Formula & Space group & Functional & m$_e$* [m_e] \\
\hline
AlHgAgTe$_3$ & Cm & r2SCAN & 0.08 \\